Simulation summary

When holes in LaBiOSe2 (P4/nmm) is calculated with r2SCAN+SOC (remark: The undoped crystal's own electrons and holes change the coefficient by 10 μV/K or more up to 10¹⁹ per cm³ at 600 K and up to 10²⁰ at 900 K, and the second set's often at heavier doping and lower temperature too. Those values, of which some even have their sign reversed, hang on the gap, and on giving electrons and holes the same relaxation time. r2SCAN usually makes a gap too narrow. HSE06 gives these bands a gap of 0.44 eV), the thermoelectric power at 300 K and a carrier density of 1e+18 cm⁻³ is 485 μV K⁻¹, the thermoelectric power at 300 K and a carrier density of 1e+19 cm⁻³ is 291 μV K⁻¹, the thermoelectric power at 300 K and a carrier density of 1e+20 cm⁻³ is 100 μV K⁻¹ and the thermoelectric power at 300 K and a carrier density of 1e+21 cm⁻³ is 50 μV K⁻¹.
We ran r2SCAN+SOC on hole carriers in orthorhombic tin(II) chloride phosphate (Ama2) and found that its thermoelectric power at 300 K and a carrier density of 1e+18 cm⁻³ is 470 μV K⁻¹, its thermoelectric power at 300 K and a carrier density of 1e+19 cm⁻³ is 278 μV K⁻¹, its thermoelectric power at 300 K and a carrier density of 1e+20 cm⁻³ is 133 μV K⁻¹ and its thermoelectric power at 300 K and a carrier density of 1e+21 cm⁻³ is 54 μV K⁻¹.
We ran HSE06+SOC on hole carriers in hexagonal rubidium zinc fluoride (P6_3/mmc) (remark: The holes are so heavy that they may hop rather than move in bands, which the calculation assumes) and found that its thermoelectric power at 300 K and a carrier density of 1e+18 cm⁻³ is 812 μV K⁻¹, its thermoelectric power at 300 K and a carrier density of 1e+19 cm⁻³ is 614 μV K⁻¹, its thermoelectric power at 300 K and a carrier density of 1e+20 cm⁻³ is 416 μV K⁻¹ and its thermoelectric power at 300 K and a carrier density of 1e+21 cm⁻³ is 216 μV K⁻¹.
We ran r2SCAN+SOC on negative charge carriers (e⁻) in rhombohedral CaZrN2 (R-3m) (remark: The undoped crystal's own electrons and holes change the coefficient by 10 μV/K or more up to 10¹⁸ per cm³ at 900 K, and the second set's often at heavier doping and lower temperature too. Those values hang on the gap, and on giving electrons and holes the same relaxation time. r2SCAN usually makes a gap too narrow. HSE06 gives these bands a gap of 1.38 eV) and found that its thermoelectric power at 300 K and a carrier density of 1e+18 cm⁻³ is -472 μV K⁻¹, its thermoelectric power at 300 K and a carrier density of 1e+19 cm⁻³ is -277 μV K⁻¹, its thermoelectric power at 300 K and a carrier density of 1e+20 cm⁻³ is -109 μV K⁻¹ and its thermoelectric power at 300 K and a carrier density of 1e+21 cm⁻³ is -28 μV K⁻¹.
We ran HSE06+SOC on negative charge carriers (e⁻) in hexagonal SrYSi4N7 (P6_3mc) and found that its thermoelectric power at 300 K and a carrier density of 1e+18 cm⁻³ is -398 μV K⁻¹, its thermoelectric power at 300 K and a carrier density of 1e+19 cm⁻³ is -209 μV K⁻¹, its thermoelectric power at 300 K and a carrier density of 1e+20 cm⁻³ is -89 μV K⁻¹ and its thermoelectric power at 300 K and a carrier density of 1e+21 cm⁻³ is -32 μV K⁻¹.
When negative charge carriers (e⁻) in monoclinic LiB2N2H11 (P2_1/c) is calculated with HSE06+SOC, the thermoelectric power at 300 K and a carrier density of 1e+18 cm⁻³ is -611 μV K⁻¹, the thermoelectric power at 300 K and a carrier density of 1e+19 cm⁻³ is -414 μV K⁻¹, the thermoelectric power at 300 K and a carrier density of 1e+20 cm⁻³ is -232 μV K⁻¹ and the thermoelectric power at 300 K and a carrier density of 1e+21 cm⁻³ is -77 μV K⁻¹.
When hole carriers in trigonal Hf2SeS3 (P-3m1) is calculated with r2SCAN+SOC (remark: The undoped crystal's own electrons and holes change the coefficient by 10 μV/K or more up to 10¹⁸ per cm³ at 900 K, and the second set's often at heavier doping and lower temperature too. Those values hang on the gap, and on giving electrons and holes the same relaxation time. r2SCAN usually makes a gap too narrow. HSE06 gives these bands a gap of 1.44 eV), the thermoelectric power at 300 K and a carrier density of 1e+18 cm⁻³ is 575 μV K⁻¹, the thermoelectric power at 300 K and a carrier density of 1e+19 cm⁻³ is 377 μV K⁻¹, the thermoelectric power at 300 K and a carrier density of 1e+20 cm⁻³ is 187 μV K⁻¹ and the thermoelectric power at 300 K and a carrier density of 1e+21 cm⁻³ is 46 μV K⁻¹.
We ran r2SCAN+SOC on holes in Ba2Ta6O15(TeO3)2 (C2/m) and found that its thermoelectric power at 300 K and a carrier density of 1e+18 cm⁻³ is 711 μV K⁻¹, its thermoelectric power at 300 K and a carrier density of 1e+19 cm⁻³ is 513 μV K⁻¹, its thermoelectric power at 300 K and a carrier density of 1e+20 cm⁻³ is 320 μV K⁻¹ and its thermoelectric power at 300 K and a carrier density of 1e+21 cm⁻³ is 151 μV K⁻¹.